1. Zr$_3$Ga$_2$Ge$_3$Te (No. 59): r2SCAN computed E$_{gap}$ 0.00 eV
2. ReAl7In8Cu16S32 (P-4): HSE06 computed E$_{gap}$ 1.31 eV
3. Sr$_4$Ti$_3$GeO$_{12}$ (No. 83): r2SCAN volumetric mass density 5.39 g/cm³, formation energy with respect to competing phases 6 meV atom⁻¹, cohesive energy per atom 6.17 eV per atom
4. AuScS$_2$ (No. 166): r2SCAN volumetric mass density 5.59 g/cm³, formation energy with respect to competing phases 23 meV atom⁻¹, cohesive energy per atom 4.71 eV per atom